Simulation summary

## Si(100)-(2×1), with one NH2 and one H on each dimer, and every NH2 on the same side of the row, surface Si atom (bonded to N and 2 Si, and to F of the adsorbate; 1.6 Å below the adsorbate-free surface's top heavy atom) beside reacted F2 (split into 2 × F (on Si)), coverage 0.85 per nm²
r²SCAN+rVV10 results
remark: other products may be lower
bond length d(Si-N): 1.70 angstrom
d_Si-Si: 2.34 angstrom
Si–F bond length to the adsorbate: 1.62 angstrom

## beta-Si3N4 [P6_3/m, hexagonal], Si self-interstitial (Si_{i}), Cs geometry, charge q = -2
r²SCAN results
smallest bond length r(Si–N) at the defect centre: 2.204 angstrom
net spin magnetic moment: 0 μB